DFT results

As1 Pt1 Sb1 [Pnma] was studied in r²SCAN, where its mean atomic volume equals 22.4 A^3/atom.
O22 Ta7 Y3 [P321] was studied in HSE, where its mean atomic volume equals 13.1 A^3/atom.